{"formula": "4H-SiC", "sg": "P63mc", "case": "B_C–O_C pair, 4H polytype, charge +1, on the C site with 4 Si at 1.89 Å and the C site with 4 Si at 1.88 to 1.90 Å, atom: O with 4 Si at 1.89 to 2.33 Å, part of the defect", "xc": "r²SCAN", "ground-state partial charge on oxygen from Bader analysis [e]": -1.66}
{"formula": "(101) surface of α-cristobalite SiO2 with a single-silanol density of 4.9 nm⁻²", "case": "O atom (in Cl3HHfLaO2; bonded to H and La; accepting an H bond from O) of the adsorbed product of the step La-O-H* + HfCl4 → La-O-HfCl3* + HCl (earlier: LaCp3 binds at O-H and loses Cp as CpH, then H2O replaces the grafted group's Cp with OH, releasing CpH (twice)), coverage = 0.61/nm2", "xc": "r²SCAN on r²SCAN+rVV10 geometries", "remark": "the product may have lower forms", "initial-state Bader charge of O (no core hole) [e]": -1.34, "Q_Bader of O (final state, incl. core-hole charge) [e]": -0.77, "number of electrons gained by the adsorbate on core-hole formation from Bader analysis, which overestimates the charge transfer": 0.16}
{"formula": "amorphous HfO2 film with TaN(001) top and bottom electrodes", "case": "O atom (bonded to 1 Ta at 2.03 Å and 2 Hf at 2.07 to 2.11 Å; 1.9 Å into the amorphous HfO2 from the electrode's outer plane) in a stack", "xc": "r²SCAN", "remark": "one small model of the interface", "ground-state atoms-in-molecules (AIM) charge on O [e]": -1.30, "on-site electron population difference, core-hole state minus ground state, in bands within ~1 eV of E_F": 0.00}
{"formula": "pristine iridium (111) substrate", "case": "O atom (in C4O4W; bonded to C; one of 4 alike) of the adsorbed product of the step W(CO)5* → W(CO)4* + CO* (earlier: W(CO)6 dissociates at its bond to CO), coverage = 0.98/nm2", "xc": "r²SCAN on r²SCAN+rVV10 geometries", "remark": "the product may have lower forms", "initial-state Bader charge of O (no core hole) [e]": -1.14, "Q_Bader of O (final state, incl. core-hole charge) [e]": -0.73, "number of electrons gained by the adsorbate on core-hole formation from Bader analysis, which overestimates the charge transfer": 0.84, "initial-state ΔBE(O 1s) range across like atoms (max − min) [eV]": 0.29}
{"formula": "α-Al2O3", "sg": "R-3c", "case": "Pd on Al's site, charge -3", "xc": "r²SCAN", "QTAIM charge of a single O atom 4.2 Å away from the defect centre [e]": -1.66}
{"formula": "β-Ga2O3", "sg": "C2/m", "case": "Sc on Ga's site, charge 0, on the Ga site with 6 O at 1.94 to 2.07 Å", "xc": "r²SCAN", "QTAIM charge of a single O atom 3.3 Å away from the defect centre [e]": -1.30, "QTAIM charge of a single Ga atom 3.4 Å away from the defect centre [e]": 1.91, "QTAIM charge of a single O atom 3.5 Å away from the defect centre [e]": -1.30, "QTAIM charge of a single Ga atom 4.6 Å away from the defect centre [e]": 2.00}
{"formula": "fluorinated (110) surface of rutile GeO2 with 5.6 terminal and 5.6 bridging F atoms per nm²", "case": "surface O atom (bonded to 3 Ge; 3.1 Å below the surface's top heavy atom; one of 6 alike)", "xc": "r²SCAN on r²SCAN+rVV10 geometries", "initial-state Bader charge of O (no core hole) [e]": -1.29, "Q_Bader of O (final state, incl. core-hole charge) [e]": -0.79}
{"formula": "Mo(110) surface with a 1/2 ML (2×1) oxygen overlayer in threefold sites", "case": "O atom (in C5MoO5; bonded to C; 3.6 Å above the adsorbate-free surface's top heavy atom; one of 2 alike) of reacted Mo(CO)6 (split into C5MoO5 (on Mo and O) and CO (on Mo)), coverage = 0.89/nm2", "xc": "r²SCAN on r²SCAN+rVV10 geometries", "remark": "other products may be lower", "initial-state Bader charge of O (no core hole) [e]": -1.11, "Q_Bader of O (final state, incl. core-hole charge) [e]": -0.72, "number of electrons gained by the adsorbate on core-hole formation from Bader analysis, which overestimates the charge transfer": 0.89, "initial-state ΔBE(O 1s) range across like atoms (max − min) [eV]": 0.17}
{"formula": "monoclinic-phase HfO2(001) capacitor with Ti3AlC(001) electrodes", "case": "O atom (bonded to 1 Al at 1.90 Å, 2 Hf at 2.05 to 2.17 Å and 1 Ti at 2.33 Å; 1.6 Å into the monoclinic HfO2(001) from the electrode's outer plane) in a stack", "xc": "r²SCAN", "remark": "one small model of the interface; the stack's own moments are left out", "ground-state atoms-in-molecules (AIM) charge on O [e]": -1.55, "on-site electron population difference, core-hole state minus ground state, in bands within ~1 eV of E_F": -0.01}
{"formula": "HfSiO4", "sg": "I41/amd", "case": "V_O–V_Si pair, q = -2", "xc": "r²SCAN", "QTAIM charge of a single O atom 2.0 Å away from the defect centre [e]": -1.17, "O Bader charge (mean of 2 atoms, 2.2 Å from defect centre) [e]": -1.19, "QTAIM charge of a single Hf atom 2.6 Å away from the defect centre [e]": 2.67, "O Bader charge (mean of 5 atoms, 3.0 Å from defect centre) [e]": -1.48, "QTAIM charge of a single Hf atom 3.0 Å away from the defect centre [e]": 2.69, "QTAIM charge of a single Hf atom 3.2 Å away from the defect centre [e]": 2.69}
{"formula": "ZnO", "case": "Ga_Zn–Mg_Zn pair, charge +1, atom: O with 1 Ga at 1.88 Å, 1 Mg at 2.00 Å and 2 Zn at 2.03 Å, 1.9 Å from the defect", "xc": "r²SCAN", "ground-state partial charge on oxygen from Bader analysis [e]": -1.36, "shift in the QTAIM atomic charge of O from its value in the defect-free crystal [e]": -0.09}
{"formula": "amorphous Si3N4 with NH2 and NH surface densities of 4.3 and 4.3 nm⁻², respectively", "case": "O atom (in C6MoO6; bonded to C; 2.2 Å above the adsorbate-free surface's top heavy atom; one of 4 alike) of reacted Mo(CO)6 (turned into C6H2MoNO6 (with NH2 from the slab, on Si)), coverage = 0.86/nm2", "xc": "r²SCAN on r²SCAN+rVV10 geometries", "remark": "one small patch, and a learned potential made the glass; the surface is metastable, as it has a lower form; other products may be lower", "initial-state Bader charge of O (no core hole) [e]": -1.16, "Q_Bader of O (final state, incl. core-hole charge) [e]": -0.69, "number of electrons gained by the adsorbate on core-hole formation from Bader analysis, which overestimates the charge transfer": 0.11, "initial-state ΔBE(O 1s) range across like atoms (max − min) [eV]": 0.06}
{"formula": "cubic In2O3", "case": "V_In–H_i pair, net charge -2, at the In lattice position having 6 O atoms 2.13 to 2.23 Å away", "xc": "r²SCAN", "QTAIM charge of a single O atom 1.5 Å away from the defect centre [e]": -1.35, "QTAIM charge of a single O atom 1.9 Å away from the defect centre [e]": -1.26, "O Bader charge (mean of 2 atoms, 2.7 Å from defect centre) [e]": -1.27, "QTAIM charge of a single O atom 2.8 Å away from the defect centre [e]": -1.26, "QTAIM charge of a single O atom 3.1 Å away from the defect centre [e]": -1.26, "QTAIM charge of a single In atom 3.1 Å away from the defect centre [e]": 1.93}
{"formula": "monoclinic HfO2", "case": "Ti_Hf, q = 0", "xc": "r²SCAN", "O Bader charge (mean of 2 atoms, 1.9 Å from defect centre) [e]": -1.23, "QTAIM charge of a single O atom 2.0 Å away from the defect centre [e]": -1.24, "O Bader charge (mean of 2 atoms, 2.1 Å from defect centre) [e]": -1.32, "O Bader charge (mean of 2 atoms, 2.3 Å from defect centre) [e]": -1.33, "QTAIM charge of a single Hf atom 3.2 Å away from the defect centre [e]": 2.65, "Hf Bader charge (mean of 3 atoms, 3.4 Å from defect centre) [e]": 2.65}
{"formula": "Ru(0001)-p(2×2)-O (θ = 1/4, hcp sites)", "case": "surface O atom (bonded to 3 Ru, and to Si of the adsorbate; 0.1 Å above the adsorbate-free surface's top heavy atom) beside intact adsorbed SiH2I2, coverage = 0.99/nm2", "xc": "r²SCAN on r²SCAN+rVV10 geometries", "remark": "at best metastable, as a reacted form is lower", "initial-state Bader charge of O (no core hole) [e]": -1.23, "Q_Bader of O (final state, incl. core-hole charge) [e]": -0.85}
{"formula": "Si(100)-(2×1), with one Cl on each dimer atom", "case": "O atom (in CH2O2; bonded to H and C) of reacted HCOOH (inserted into a surface Si-Si bond), coverage 0.85 per nm²", "xc": "r²SCAN on r²SCAN+rVV10 geometries", "remark": "other products may be lower", "initial-state Bader charge of O (no core hole) [e]": -1.20, "Q_Bader of O (final state, incl. core-hole charge) [e]": -0.73, "number of electrons gained by the adsorbate on core-hole formation from Bader analysis, which overestimates the charge transfer": 0.27}
{"formula": "an extra O atom in amorphous W4N", "case": "in one cell, at the most stable site, with nearby atoms W 2.05, W 2.06, W 2.10, W 2.16 Å away", "xc": "r²SCAN", "remark": "a learned potential made the glass", "q_Bader(O) [e]": -1.22, "approximate partial atomic volume of oxygen [Å3]": 7.0, "largest displacement of any host atom (here N) [angstrom]": 0.42}
{"formula": "MgO", "case": "Sn_Mg, charge 0, atom: O with 5 Mg at 1.97 to 2.15 Å and 1 Sn at 2.31 Å, 2.3 Å from the defect", "xc": "r²SCAN", "ground-state partial charge on oxygen from Bader analysis [e]": -1.61, "shift in the QTAIM atomic charge of O from its value in the defect-free crystal [e]": 0.06}
{"formula": "bare CoSi2(111), ending in a Si-Co-Si trilayer", "case": "O atom (in C2CoNO3; bonded to N) of reacted Co(CO)3(NO) (split into C2CoNO3 (on Co and Si) and CO (on Co)), coverage 0.91 per nm²", "xc": "r²SCAN on r²SCAN+rVV10 geometries", "remark": "other products may be lower", "initial-state Bader charge of O (no core hole) [e]": -0.46, "Q_Bader of O (final state, incl. core-hole charge) [e]": -0.46, "number of electrons gained by the adsorbate on core-hole formation from Bader analysis, which overestimates the charge transfer": 0.89}
{"formula": "HfZrO4", "sg": "Pc", "case": "S_O, polar orthorhombic, layer-by-layer Hf/Zr ordering on (001), defect charge 0, O site (nearest neighbors: 2 Hf at 2.04–2.14 Å, 1 Zr at 2.17 Å)", "xc": "r²SCAN", "QTAIM charge of a single O atom 4.3 Å away from the defect centre [e]": -1.32}
{"formula": "bare non-crystalline InGaZnO4", "case": "surface O atom (bonded to 3 Ga; 1.5 Å below the surface's top heavy atom)", "xc": "r²SCAN on r²SCAN+rVV10 geometries", "remark": "one small patch, and a learned potential made the glass", "initial-state Bader charge of O (no core hole) [e]": -1.28, "Q_Bader of O (final state, incl. core-hole charge) [e]": -0.77}
{"formula": "hydroxylated monoclinic ZrO2(-111) surface (4.5 bridging OH/nm²)", "case": "surface O atom (bonded to Zr, and to Zr of the adsorbate; accepting an H bond from O; 0.4 Å above the adsorbate-free surface's top heavy atom) beside the adsorbed product of the step O-Zr(NMe2)3* + O3 → O-Zr(NMe2)2(NMeCH2-OOOH)* (earlier: Zr(NMe2)4 binds at O-H and loses NMe2 as HNMe2), coverage = 0.75/nm2", "xc": "r²SCAN on r²SCAN+rVV10 geometries", "remark": "the product may have lower forms", "initial-state Bader charge of O (no core hole) [e]": -1.24, "Q_Bader of O (final state, incl. core-hole charge) [e]": -0.77}
{"formula": "Si0.5Ge0.5(100)-(2×1) with the dangling bond of every dimer atom saturated by one H", "case": "O atom (in O3Ru; bonded to Ru; one of 2 alike) of reacted RuO4 (split into O3Ru (on Ge and Si) and O (on Si)), coverage = 0.82/nm2", "xc": "r²SCAN on r²SCAN+rVV10 geometries", "remark": "one random arrangement of the alloy; other products may be lower", "initial-state Bader charge of O (no core hole) [e]": -0.70}
{"formula": "gaseous tetramethoxotitanium (Ti(OMe)4)", "case": "O atom (bonded to C and Ti; one of 4 alike), gas phase, single molecule", "xc": "r²SCAN on r²SCAN+rVV10 geometries", "initial-state Bader charge of O (no core hole) [e]": -1.16, "Q_Bader of O (final state, incl. core-hole charge) [e]": -0.68}
{"formula": "monoclinic HfO2(010) between TiN(001) electrodes", "case": "O atom (bonded to 1 Hf at 1.94 Å, 1 Ti at 2.00 Å and 1 Y at 2.10 Å; bonded to the added Y; 1.9 Å into the monoclinic HfO2(010) from the electrode's outer plane) at Y on Hf's site (2.8 Å into the monoclinic HfO2(010) from the electrode's outer plane) in a stack", "xc": "r²SCAN", "remark": "one small model of the interface; the stack has a lower, rebuilt form", "ground-state atoms-in-molecules (AIM) charge on O [e]": -1.31, "on-site electron population difference, core-hole state minus ground state, in bands within ~1 eV of E_F": -0.01}
{"formula": "hydroxyl-covered hexagonal La2O3(0001) bearing 10.0 OH groups per square nanometer", "case": "surface O atom (bonded to 2 H and 2 La; donating an H bond to O, donating an H bond to S; 0.1 Å above the adsorbate-free surface's top heavy atom) beside reacted EtSH (split into C2H5S (on La) and H (on O)), coverage = 0.83/nm2", "xc": "r²SCAN on r²SCAN+rVV10 geometries", "remark": "one of several forms of this termination; the surface is metastable, as it has a lower form; other products may be lower; a little less sure, as it converged slowly", "Q_Bader of O (final state, incl. core-hole charge) [e]": -0.86}
{"formula": "WC", "sg": "P-6m2", "case": "O trapped at a vacancy of C, O next to 6 W and 8 C", "xc": "r²SCAN", "O Bader charge [e]": -1.24, "QTAIM atomic basin volume of O [Å3]": 8.6}
{"formula": "rhombohedral LaAlO3", "case": "V_La–V_O pair, charge -1, atom: O with 2 Al at 1.86 Å and 3 La at 2.54 to 2.65 Å, 2.7 Å from the defect", "xc": "r²SCAN", "ground-state partial charge on oxygen from Bader analysis [e]": -1.55, "shift in the QTAIM atomic charge of O from its value in the defect-free crystal [e]": 0.00}
{"formula": "zinc-blende GaAs", "sg": "F-43m", "case": "O on As's site next to interstitial H, charge 0, atom: O with 3 Ga at 1.99 Å, part of the defect", "xc": "r²SCAN", "ground-state partial charge on oxygen from Bader analysis [e]": -1.15}
{"formula": "pristine tungsten (110) substrate", "case": "O atom (in CO; bonded to C, and to 2 W of the surface) of the adsorbed product of the step Mo(CO)6 → Mo(CO)5* + CO*, coverage = 0.88/nm2", "xc": "r²SCAN on r²SCAN+rVV10 geometries", "remark": "the product may have lower forms", "initial-state Bader charge of O (no core hole) [e]": -1.19, "Q_Bader of O (final state, incl. core-hole charge) [e]": -0.78, "number of electrons gained by the adsorbate on core-hole formation from Bader analysis, which overestimates the charge transfer": 0.89}
{"formula": "TiN(111) slab capped by a complete O plane in place of the next N plane, with one O–H bond per three capping O atoms", "case": "surface O atom (bonded to 3 Ti; 0.1 Å below the adsorbate-free surface's top heavy atom; one of 3 alike) beside reacted Sn(NMe2)4 (split into C6H20N3Sn (with H2 from the slab, with no bond to the surface) and C2H7N (with H from the slab, with no bond to the surface)), coverage = 1.08/nm2", "xc": "r²SCAN on r²SCAN+rVV10 geometries", "remark": "an idealized termination; other products may be lower", "initial-state Bader charge of O (no core hole) [e]": -1.23, "Q_Bader of O (final state, incl. core-hole charge) [e]": -0.81}
{"formula": "(001)-oriented anatase TiO2 after surface hydroxylation (4.7 × 10¹⁴ terminal OH groups/cm²)", "case": "O atom (in ClMoO2; bonded to Mo; accepting an H bond from O) of the adsorbed product of the step O-H* + MoO2Cl2 → O-MoO2Cl* + HCl, coverage = 0.78/nm2", "xc": "r²SCAN on r²SCAN+rVV10 geometries", "remark": "the real surface's full reconstruction is left out; the product may have lower forms", "initial-state Bader charge of O (no core hole) [e]": -0.79, "Q_Bader of O (final state, incl. core-hole charge) [e]": -0.52, "number of electrons gained by the adsorbate on core-hole formation from Bader analysis, which overestimates the charge transfer": 0.37}